{"formula": "monoclinic C₄H₁₀INO", "sg": "P2₁/c", "xc": "r²SCAN+rVV10", "⟨q_Bader⟩(C) [e]": 0.38, "⟨q_Bader⟩(H) [e]": 0.14, "⟨q_Bader⟩(O) [e]": -1.12, "⟨q_Bader⟩(N) [e]": -1.11, "⟨q_Bader⟩(I) [e]": -0.72}
{"formula": "La2IrAg", "sg": "P21/m", "xc": "r2SCAN", "elastic stiffness C44 [GPa]": 21.5, "elastic stiffness C55 [GPa]": 15.6, "elastic stiffness C66 [GPa]": 25.8, "elastic stiffness C15 [GPa]": 7.1, "elastic stiffness C25 [GPa]": 2.9, "elastic stiffness C35 [GPa]": -1.9}
{"formula": "rhombohedral ordered Cs₀.₂₅Rb₀.₅K₀.₂₅Au", "sg": "R3̄m", "xc": "r²SCAN shifted to the HSE06 gap + SOC", "calculated energy difference ΔE (absorption onset minus band gap) [eV]": 1.15, "photon energy at which the direct absorption coefficient reaches 10 μm⁻¹ [eV]": 2.04, "α_dir(589 nm) [per μm]": 12, "ideal solar cell efficiency for a 0.5 μm thick absorber with direct absorption only [%]": 2.7}
{"formula": "tetragonal GaAgCa₆", "sg": "I4/mmm", "xc": "r2SCAN", "σ_abs/V for a small spherical nanoparticle in water at λ = 400–700 nm [μm²/μm³]": 58, "σ_abs/V for a small spherical nanoparticle in water at λ = 700–1350 nm [μm²/μm³]": 5.0}
{"formula": "NbRh4Ga5", "sg": "P4/mmm", "xc": "r2SCAN", "⟨q_Bader⟩(Nb) [e]": 0.63, "⟨q_Bader⟩(Rh) [e]": -0.69, "⟨q_Bader⟩(Ga) [e]": 0.43}
{"formula": "cubic ordered BaMg₀.₅Zn₀.₅", "sg": "Fm3̄m", "xc": "r2SCAN", "ε1 at 633 nm": -2.4, "absorptive part ε2 of the complex permittivity for 633 nm light": 14}
{"formula": "FeNi3Al", "sg": "C2/m", "xc": "r2SCAN", "Fe 3d PDOS at EF (states/eV/Fe atom)": 0.72, "Ni 3d PDOS at EF (states/eV/Ni atom)": 0.85, "Al 3p PDOS at EF (states/eV/Al atom)": 0.22}
{"formula": "Ag2CuBr6", "sg": "P21/c", "xc": "r²SCAN+U+rVV10", "shortest Cu–Br distance [Å]": 2.41, "shortest Ag–Br distance [Å]": 2.55}
{"formula": "hexagonal InAuCu₆", "sg": "P6̄m2", "xc": "r2SCAN", "B0 [GPa]": 143}
{"formula": "tetragonal Ni₂YLaB₂N₂", "sg": "P4mm", "xc": "r2SCAN", "ε1 at 633 nm": 2.4, "absorptive part ε2 of the complex permittivity for 633 nm light": 6.9}
{"formula": "monoclinic C₆H₄ClIO₂S", "sg": "P2₁/c", "xc": "r²SCAN+rVV10", "shortest C–H distance [Å]": 1.08, "nearest-neighbour C–C distance [Å]": 1.39, "shortest O–S distance [Å]": 1.43, "shortest S–Cl distance [Å]": 2.06, "shortest C–I distance [Å]": 2.09}
{"formula": "rhombohedral Ga₃Ru₄W", "sg": "R3̄m", "xc": "r2SCAN", "W 5d orbital occupancy per atom": 4.5, "tungsten 5d band centre (filled states only, Fermi level at zero) [eV]": -4.04, "Ru 4d orbital occupancy per atom": 7.4, "ruthenium 4d band centre (filled states only, Fermi level at zero) [eV]": -2.67, "Ga 4s orbital occupancy per atom": 1.0, "gallium 4s band centre (filled states only, Fermi level at zero) [eV]": -7.81}
{"formula": "tetragonal Cu₃Zr₂Sc", "sg": "P4/mmm", "xc": "r2SCAN", "magnitude of e²qQ/h at the Zr site [MHz]": 4.97, "highest Zr NQR frequency [MHz]": 1.49}
{"formula": "monoclinic Ga₂Sr₃P₄", "sg": "C2/c", "xc": "r2SCAN", "elastic stiffness C44 [GPa]": 29.6, "elastic stiffness C55 [GPa]": 28.9, "elastic stiffness C66 [GPa]": 35.5, "elastic stiffness C15 [GPa]": -5.6, "elastic stiffness C25 [GPa]": -0.6, "elastic stiffness C35 [GPa]": 12.8}
{"formula": "monoclinic Sb₃O₄F", "sg": "Cc", "xc": "r²SCAN+rVV10", "Sb 5s orbital occupancy per atom": 1.5, "band center ε_5s − E_VBM of occupied Sb states [eV]": -6.04, "Sb 5p orbital occupancy per atom": 1.5, "band center ε_5p − E_VBM of occupied Sb states [eV]": -3.73, "O 2p orbital occupancy per atom": 5.0, "band center ε_2p − E_VBM of occupied O states [eV]": -3.35}
{"formula": "orthorhombic AlGaPtSc", "sg": "Amm2", "xc": "r2SCAN", "E_form [eV per atom]": -1.00}
{"formula": "rhombohedral GaCo₈Sc₃", "sg": "R3m", "xc": "r2SCAN", "worst-axis resistivity scaling figure of merit ρ0 × λ [×10⁻¹⁶ Ω m²]": 16.0, "spin polarization P of the electric current [%]": 39}
{"formula": "Rb3U2NpO9", "sg": "P-3m1", "xc": "r2SCAN", "energy above the ground-state hull [meV/atom]": 19, "cohesive energy per atom [eV per atom]": 5.98, "density ρ [g/cm3]": 7.60, "ΔHf (incl. SOC) [eV per atom]": -3.133}
{"formula": "monoclinic KCuH₂Se₂O₆Br", "sg": "P2/c", "xc": "r2SCAN", "hole mass along the b-axis [m_0]": 0.63}
{"formula": "monoclinic CrCuNaCl₆", "sg": "C2", "xc": "r²SCAN+U shifted to the HSE06 gap", "calculated energy difference ΔE (absorption onset minus band gap) [eV]": 0.44, "photon energy at which the direct absorption coefficient reaches 10 μm⁻¹ [eV]": 3.80, "α_dir(589 nm) [per μm]": 0.00, "ideal solar cell efficiency for a 0.5 μm thick absorber with direct absorption only [%]": 4.2}
{"formula": "monoclinic C₁₈H₁₀Cd₂N₄O₁₂", "sg": "C2/m", "xc": "HSE06", "calculated Eg [eV]": 2.58}
{"formula": "tetragonal U₂SbO₂", "sg": "I4/mmm", "xc": "r2SCAN", "μ_0M_s [T]": 0.60, "P(EF) [%]": 100}
{"formula": "tetragonal RuMgTeO₆", "sg": "P4₂nm", "xc": "r2SCAN", "TN [K]": 22, "mean-field critical temperature [K]": 34, "Weiss temperature [K]": -69, "magnon bandwidth W [meV]": 11, "fastest spin-wave speed [km/s]": 5.0, "velocity of the slowest spin waves [km/s]": 3.7}
{"formula": "cubic InZrCo₂", "sg": "Fm3̄m", "xc": "r2SCAN", "elastic stiffness C11 [GPa]": 230, "elastic stiffness C12 [GPa]": 88.3, "elastic stiffness C44 [GPa]": 100}
{"formula": "orthorhombic CuPtSi", "sg": "Pnma", "xc": "r2SCAN", "DOS(EF) (with SOC) [per eV per atom]": 0.28, "E_coh with spin-orbit coupling [eV per atom]": 4.94}
{"formula": "hexagonal In₃Ir₂Ti₃", "sg": "P6̄2m", "xc": "r2SCAN", "E_form [eV per atom]": -0.62}
{"formula": "monoclinic Au₇Pt₃", "sg": "C2/m", "xc": "r2SCAN", "E_form [eV per atom]": 0.04}
{"formula": "orthorhombic TcPb₃O₆", "sg": "Cmc2₁", "xc": "r²SCAN+rVV10", "splitting between the top valence band and the next same-spin band [eV]": 0.00}
{"formula": "TlZnAsO4", "sg": "P21", "xc": "r2SCAN", "K/μ": 2.44, "P-wave velocity VP [km/s]": 3.29, "shear-wave speed cs [km/s]": 1.69, "vm [km/s]": 1.90, "Debye temp. [K]": 224, "amorphous limit of the lattice thermal conductivity [W/m·K]": 0.58}
{"formula": "monoclinic AuAgSe₂", "sg": "C2/m", "xc": "HSE06", "calculated E_gap with SO coupling [eV]": 0.00}
{"formula": "HfTi3As2", "sg": "I4mm", "xc": "r2SCAN", "E_form [eV per atom]": -0.95}
{"formula": "tetragonal Sc₅NS₄", "sg": "I4/mmm", "xc": "r2SCAN", "DOS at EF [per eV per atom]": 0.40}